First-principles data

RuRh2In2Ga (space group I4/mmm, no. 139); DFT-HSE06; density of electronic states g(E) within roughly 0.4 eV on either side of the Fermi level 0.211 states/eV per atom; shear modulus (VRH average) 83.36 GPa; Young's modulus E in the Hill approximation 217.9 GPa; frequency of the highest optical mode at Γ in the computed cell 240.4 cm-1; mixing enthalpy with respect to P4/mmm RuRh2Ga3 and P4/mmm RuRh2In3 41.38 meV/atom; polycrystalline Poisson's ratio ν (Hill average) 0.307
LiPbP (space group P4/nmm, no. 129); HSE12; calculated smallest direct gap 0.819 eV
Mn2FeCoAl8 (space group I4/mmm); MS0 (remark: doubtful); E_f -0.34 eV per atom
MgAu2SiSe4 (space group I-42m, no. 121); DFT-HSE06; average volume per atom 24.8 Å³/atom
Pt2CuGe (space group Cmmm, no. 65); DFT-r2SCAN; E_f -0.20 eV per atom
Cu3Au-type TaIr3; rSCAN; density of electronic states g(E) within roughly 0.2 eV on either side of the Fermi level 0.317 states/eV per atom; average Fermi velocity 6.631 10⁵ m/s
Ca5Au2O8 (space group I4/mmm, no. 139); DFT-r2SCAN; hole eff. mass (directional harmonic avg.) 1.598 mₑ
Ni2AuCu (space group P4/mmm, no. 123); PET-OMat-S (machine-learned potential); incompressibility 174 GPa